Within r2SCAN, YAsO₃ [R3m] is found to have an electron effective mass of 0.89 m₀. CsRbAu₂Cl₂F₄ [Cm] was studied in MGGAC (remark: doubtful), where its electron effective mass equals 6.01 m₀.